1. Al2Si2O7 (P21/c), neutral Si-on-Al antisite, 44-atom cell: DFT (r2SCAN) total spin moment ms of the cell 1 μB, maximum atom-resolved spin moment 0.188 μB
2. SnPd2Te3Se3 (Cm), point defect V_Se⁰ (next to 2 Pd and 1 Sn), 27-atom cell: hybrid DFT (HSE06) electronic density of states near the Fermi level (within about 0.4 eV) 0.363 states/eV per atom